Calculations on antipolar orthorhombic (Pbca) HfO2 with La on 12.5% of the cation sites and compensating vacancies on 3.12% of the O sites, with the dopants filling adjacent cation planes in turn, normal to the polar phase's a axis (stress-free, Hf28La4O62 cell) with r2SCAN+rVV10 yield an average QTAIM atomic charge of La of 2.15 e, an average QTAIM atomic charge of Hf of 2.72 e and an average QTAIM atomic charge of O of -1.37 e.